- gas-phase negative ion formation via e⁻ + GeH3 → GeH2⁻ + H: CCSD(T)//ωB97X-D3(BJ) (remark: not checked against measurements) thermochemical onset at 0 K 1.38 eV